Calculated properties

AlMoB MAB phase, (001)-oriented surface, 10.8 Å film by PBEsol → mean distance to the closest neighbouring atom 2.142 angstrom, film thickness (nucleus to nucleus) 9.543 angstrom, minimum atomic pair distance r_min 1.747 angstrom
MoSnS2Se2 (space group P3m1), neutral vacant molybdenum site (VMo) (site 2 of 2), 36-atom cell by optB88-vdW → average DOS within approximately ±0.4 eV of the Fermi level 0.365 states/eV per atom
zinc-blende SiGe (space group F-43m), (110) surface, 3.9 Å film, hydrogen-capped by HSE06@PBE → valence band maximum below the vacuum level 5.4 eV
Al3Pd4Ge (space group R3), tin-on-germanium substitution (SnGe), 1 in 4 by PBEsol → ΔE_sub 0.2 eV